Computed values

With DFT-r2SCAN, we obtain for an O vacancy with 2 added H atoms near the amorphous Al2O3/bixbyite In2O3(001) interface (0.1 angstroms inside the Al2O3 (amorphous) from interface 1) (remark: one site in one model; one charge is only metastable; the passivant doesn't stay bonded at the defect; includes a wider rearrangement of the stack; its depth differs with its charge; the same calculation in HSE06 missed its lab check) a transition level above valence band of bixbyite In2O3 (+3/+2) of 1.77 eV.